With vdW-DF-cx, we obtain for WPt₂S₂Se₄ (space group P3m1, #156) a cell volume per atom of 20.1 Å³ per atom.
Calculations on RbScS₂O₈ (space group P3̄m1, #164) with HSE06+BSE yield a binding energy Eb of the lowest-energy direct exciton of 1.457 eV, an energy of the lowest optically active exciton of 5.104 eV and a n_BSE(589 nm) of 1.675. Experimentally, RbScS2O8 (phase not stated) has a refractive index of 1.55 (single crystal, at 589 nm, greatest principal value).
With optB88-vdW, we obtain for PtSe₆Br₂ (space group P1̄, #2) an electron effective mass m* of 0.82 m₀.
Calculations on TiCu2Zn (space group F-43m) with DFT (LDA) yield a calculated electronic band gap of 0.00 eV.
Calculations on ordered Mg₀.₂₅Cd₀.₅Zn₀.₂₅Te (space group R3m, #160) with DFT-HSE06 yield a calculated direct band gap of 1.781 eV.
With B3LYP+SOC, we obtain for Cs₂Li₂HfSe₄ (space group C222, #21) a calculated electronic band gap of 3.92 eV.
With DFT-r2SCAN, we obtain for TaRuAs (space group F-43m) (on the lattice of VRuAs) a calculated direct band gap of 2.117 eV.
With MS2, we obtain for TiTa₂C₃ (space group Immm, #71) an electronic density of states near the Fermi level (within about 0.2 eV) of 0.292 states/eV per atom.
Calculations on BaAl₂Ge₂O₈ (space group P3̄, #147) with DFT-r2SCAN yield an electron effective mass m* of 0.45 m₀.
Calculations on Hf₃PtS₃Se₅ (space group P3m1, #156) (+2% biaxial strain in the (0001) plane, other dimensions held) with rev-vdW-DF2 yield a calculated electronic band gap of 0.36 eV.
With DFT-r2SCAN, we obtain for Zr₂PdCu₂ (space group I4/mmm, #139) an electronic density of states near the Fermi level (within about 0.2 eV) of 0.876 states/eV per atom, a Hill shear modulus of 18.30 GPa, an isotropic Young's modulus in the Voigt–Reuss–Hill (VRH) scheme of 52.51 GPa, an elastic constant C11 of 131.0 GPa, an elastic constant C12 of 130.0 GPa and an elastic constant C13 of 137.9 GPa.
Calculations on ordered Hg₀.₈Zn₀.₂Se₀.₄Te₀.₆ (space group R3m, #160) (-1% biaxial strain in the (11-20) plane) with GAM yield a cell volume per atom of 34.9 Å³ per atom.
With DFT-r2SCAN, we obtain for Mo₂RhCo (space group Pmmm, #47) (+1.2% uniaxial strain along [001]) a cell parameter a of 2.684 angstrom, a b of 3.772 angstrom, a cell length c of 5.420 angstrom, a ρ_calc of 10.71 g cm⁻³, an avg. NN distance rNN of 2.624 angstrom and a shortest Co–neighbor distance in the first coordination shell of 2.650 angstrom.
Calculations on YHf2B6 (space group P6/mmm) with DFT-r2SCAN yield an electronic density of states near the Fermi level (within about 0.2 eV) of 0.145 states/eV per atom, a Hill shear modulus of 224.2 GPa, an isotropic Young's modulus in the Voigt–Reuss–Hill (VRH) scheme of 505.6 GPa, an elastic constant C11 of 543.9 GPa, an elastic constant C12 of 48.50 GPa and an elastic constant C13 of 106.3 GPa.
With DFT-PBEsol, we obtain for CaScZnGa (space group F4̄3m, #216) an intrinsic resistivity at 300 K of 25.0 uOhm cm.
With LDA (VWN), we obtain for TaCo₂Ni (space group P4/mmm, #123) (on the lattice of TaRh2Ni) a calculated electronic band gap of 0.00 eV.
With DFT (LDA), we obtain for HfAgCuIn (space group F-43m) (remark: without LO-TO splitting) a highest optical phonon frequency at Γ of 159 cm-1.
With SevenNet-0 (machine-learned potential), we obtain for YIn₅Bi₂O₁₄ (space group C2/m, #12) (remark: doubtful: the cell and its end members may not have kept one structure) a mixing energy relative to Y₃BiO₇ and In₃BiO₇ in the Cmcm structure of -14.03 meV/atom.
Calculations on Pb₂CdI₆ (space group P3̄1m, #162) (-1.5% biaxial strain in the (0001) plane) with PET-OMAD-S+D3(BJ) (machine-learned potential) yield a cell volume per atom of 35.7 Å³ per atom.
Calculations on HfCuGe (space group P4/nmm, #129) with DFT (LDA) yield an electronic density of states near the Fermi level (within about 0.2 eV) of 0.343 states/eV per atom.
With DFT-PBEsol, we obtain for In5Ga2Sb3As4 (space group R3m) (-3.6% uniaxial strain along [0001], other dimensions held) (remark: without LO-TO splitting) a highest optical phonon frequency at Γ of 254 cm-1.
With DFT-r2SCAN, we obtain for NaGaGeSe₃S (space group P1, #1) a calculated electronic band gap of 2.59 eV.
Calculations on Pb₃SnSe₂S₂ (space group C2/m, #12) with PET-OMat-S (machine-learned potential) yield an aggregate shear-wave velocity VS of 1.833 km/s and a ΘD (elastic) of 200.5 K.
Calculations on Rb₂PtSe₂ (space group Immm, #71) with SOGGA yield a minimum optical phonon frequency ω_min at the Γ point (imaginary modes negative) of 53.14 cm-1.
Calculations on K₂SrSiO₄ (space group I4̄2m, #121) with DD-RSH-CAM yield a calculated electronic band gap of 6.92 eV.
Calculations on Rb2Pb2S3 (space group C2/m) with HISS yield a hole conductivity effective mass (directional harmonic mean) of 0.522 m₀, a Hill shear modulus of 7.65 GPa, an isotropic Young's modulus in the Voigt–Reuss–Hill (VRH) scheme of 19.54 GPa, a highest zone-center phonon frequency of the computed cell of 274.2 cm-1, a Poisson's ratio (Hill) of 0.278 and a polycrystalline longitudinal sound velocity of 2.285 km/s.
With DFT-HSE06, we obtain for Sr₂TaO₄ (space group I4/mmm, #139) (at 2 GPa) a minimum optical phonon frequency ω_min at the Γ point (imaginary modes negative) of 93.70 cm-1.
Calculations on SrAg₂S₂ (space group P3̄m1, #164) with MS1 yield a calculated electronic band gap of 1.23 eV.
Calculations on LiZnH₃ (space group R3̄c, #167) with optB88-vdW yield a formation energy of -0.12 eV/atom.
With DD-r²SCANH, we obtain for NOIF₄ (space group I4cm, #108) (at 3 GPa) a calculated electronic band gap of 3.33 eV.
With r²SCAN+D3(BJ), we obtain for Mo2S2SeTe (space group Cm) (-1% biaxial strain in the (100) plane) a first-shell S bond distance (max.) of 2.412 angstrom and an ε⊥ (normal to the (100) plane) of 0.589 %.
With DFT-HSE06, we obtain for LiMgLaPd₂ (space group I4̄m2, #119) (remark: without LO-TO splitting) a highest optical phonon frequency at Γ of 370 cm-1.